With r2SCAN+rVV10, we obtain for disilazane adsorbed on α-cristobalite SiO2(101) with 4.9 single silanols per nm² (coverage 0.61 per nm², intact) a deformation energy of the substrate of 0.20 eV, an adsorbate preparation energy of 0.06 eV, an E_int between the deformed adsorbate and surface of -0.90 eV and a nonlocal dispersion component of E_ads of -0.22 eV.